Calculated properties

| compound | space group | method | density [g/cm³] | DOS at E_F [per eV per atom] | observed |
|---|---|---|---|---|---|
| Ag₃Sb | I4/mmm, no. 139 | PBEsol | 9.51 | 0.35 | Ag3Sb (phase not stated): density = 9.88 g/cm³ |